Simulation summary

## Ta₆NiPt (Pm3̄)
PET-OMat-S (machine-learned potential) results
lowest optical phonon at the zone centre (negative if imaginary): 79.74 cm⁻¹

## TiSe2 (P63mc), at 3 GPa
r2SCAN+D3(BJ) results
lattice constant a: 3.489 Å
lattice constant c: 11.77 Å
density: 5.506 g/cm³
mean distance to the nearest neighbour: 2.526 Å
shortest distance from Se to its first shell of neighbours: 2.523 Å
longest distance from Se to its first shell of neighbours: 2.532 Å
observed: TiSe2 (hexagonal, P-3m1) at ambient pressure: density = 5.26 g/cm³